crystal	symmetry	system	method	atomic volume [Å³/atom]
tetragonal Sr2ZrTiO6	No. 123	external pressure of 6 GPa	DFT (LDA)	12.3